First-principles data

clean Mo(110) surface, MoCl5 adsorbed on a full inhibitor layer of pinacolborane (bound by HBpin → BC6H12O2* + ½ H2; 2.6 per nm²), less one molecule per cell,, 1.54 nm² of surface per supercell by transition-state theory on r2SCAN+rVV10 (remark: not checked against measurements; with estimated vibrations) → log10[k_des,mol (s⁻¹)] at 250 °C -51.9, log10[k_des,mol (s⁻¹)] at 400 °C -36.3, log10[k_des,mol (s⁻¹)] at 550 °C -26.4
pristine amorphous HfO₂, reaction [C6H5N]H* + Ru(EtCp)2 → [C6H5N]Ru(EtCp)* + EtCpH (Ru(EtCp)2 = bis(ethylcyclopentadienyl)ruthenium) at a full inhibitor layer of aniline (bound by aniline → C6H6N* + H*; 1.7 per nm²), A = 1.19 nm², P = 10 Pa by transition-state theory on r2SCAN+rVV10 (remark: not checked against measurements; one patch of a glass that a learned potential made; with estimated vibrations) → log10(k_rev/s⁻¹) at 250 °C 4.7, E_a for desorption of the gaseous product (Arrhenius, 250 °C) 0.64 eV, log10(k_des/s⁻¹) of the gaseous product at 250 °C 11.5, decadic logarithm of the reaction probability per incident molecule at 250 °C -26.9
hydroxylated (0001) surface of hexagonal La₂O₃ with 10.0 OH groups per nm², reaction O-H* + Hf(NMe2)4 → O-Hf(NMe2)3* + HNMe2 (Hf(NMe2)4 = tetrakis(dimethylamido)hafnium), 1.20 nm² of surface per supercell by HSE06-D3(BJ)//r2SCAN+rVV10 (remark: r2SCAN+rVV10 missed its lab check on barriers; a lower path may exist; other bonds change too; the slab has a lower form; the surface has many forms, and lower ones may exist) → E_TS − E(separated reactants) -1.92 eV
native oxide of molybdenum, modeled as amorphous MoO₃ with 4.1 OH per nm², reaction Mo(C6H6)2 → C12H11Mo* + H* (by C-H scission, and then H2O leaves to the gas, taking the surface's OH with it), 1.46 nm² of surface per supercell by HSE06-D3(BJ)//r2SCAN+rVV10 (remark: not checked against measurements; a structure isn't fully relaxed; its electronic state is in doubt; one patch of a glass that a learned potential made; other bonds change too; the path was followed in a higher electronic state) → reaction energy from the separated reactants to the adsorbed products, with the surface annealed -1.36 eV, E_des of the gaseous product 0.49 eV
dimerized Si(100)-(2×1) surface saturated with one Cl atom per dimer atom, Si3H8 adsorbed, A = 1.18 nm², P = 10 Pa by transition-state theory on optB88-vdW//r2SCAN+rVV10 (remark: not checked against measurements) → log10 of the fractional coverage of physisorbed or chemisorbed intact molecules in equilibrium with the gas at 250 °C, not counting reactions -8.3
bare Cu(111), reaction HfCp2Me2 → C12H15Hf* + H* (by C-H scission; HfCp2Me2 = bis(cyclopentadienyl)dimethylhafnium), 0.88 nm² cell, gas at 10 Pa by transition-state theory on r2SCAN+rVV10 (remark: this method missed its lab check on sticking probabilities; assumes that the H is carried off) → log10 of the net turnover frequency in s⁻¹ at 150 °C, neglecting competing reactions -2.2, log10 of the net turnover frequency in s⁻¹ at 250 °C, neglecting competing reactions -1.9, log10 of the net turnover frequency in s⁻¹ at 350 °C, neglecting competing reactions -1.6, log10 of the net turnover frequency in s⁻¹ at 450 °C, neglecting competing reactions -1.4
clean W(110) surface, Mo(CO)6 adsorbed on a full inhibitor layer of (dimethylamino)dimethyl(octyl)silane (bound by SiMe2(nOct)(NMe2) → SiC11H26N* + CH3*; 1.3 per nm²), less one molecule per cell,, 1.48 nm² of surface per supercell by rev-vdW-DF2//r2SCAN+rVV10 (remark: not checked against measurements) → E_ads of the molecule (negative = bound) -0.48 eV
bare TiN(100), reaction [C12H28NSi]* + Ru(EtCp)2 → EtCp* + [C12H28NSi]Ru(EtCp)* (Ru(EtCp)2 = bis(ethylcyclopentadienyl)ruthenium) at a full inhibitor layer of (dimethylamino)dimethyl(octyl)silane (bound by SiMe2(nOct)(NMe2) → SiC12H28N* + ½ H2; 1.1 per nm²), less one molecule per cell,, 1.78 nm² cell, gas at 10 Pa by transition-state theory on r2SCAN+rVV10 (remark: not checked against measurements; from a constrained structure, not a true saddle; its electronic state is in doubt; with estimated vibrations) → log10 of the prefactor of the reaction from the adsorbed state in s⁻¹ at 250 °C 13.5, log10 of the first-order rate constant for reaction of the adsorbed species, in s⁻¹, at 250 °C -37.4